Simulation summary

At the DFT (PBEsol) level, orthorhombic ZnZr3 in Pmmn, No. 59 (on the lattice of MgZr3) shows a DOS within ~0.2 eV of EF of 1.005 states/eV per atom.
According to DFT (r2SCAN), orthorhombic Ti4Ta4SiGe3 in Amm2, No. 38 (+2.4% biaxial strain in the (100) plane, other dimensions held) has a lowest zone-center optical phonon frequency (negative if imaginary) of -46.29 cm^-1.
At the optB88-vdW level, H3SBr in R3m shows a lowest zone-center optical phonon frequency (negative if imaginary) of 122.9 cm^-1.
According to DFT (LDA), rhombohedral CsRb2TlCl6 in R3, No. 146 has a computed band gap of 2.66 eV.
According to DD-RSH-CAM, orthorhombic ScIn2AlN4 in Cmmm, No. 65 (-3% uniaxial strain along [001]) has a computed direct band gap of 2.378 eV.
At the r2SCAN+SOC level, cubic CaAg2In in Fm-3m, No. 225 shows a ΔHf of -0.32 eV per atom.
At the PET-OMat-S (machine-learned potential) level, cubic SnGe in F-43m, No. 216 (+1.5% biaxial strain in the (001) plane) shows a strain energy of 2.438 meV atom⁻¹ and a ⟨σ∥⟩ (tension positive) of 0.894 GPa.
According to DFT (r2SCAN), TlCu3O2 in P2 has a minimum distance from Tl to its nearest neighbors of 2.639 Å and a longest Tl bond length in the first coordination shell of 2.749 Å.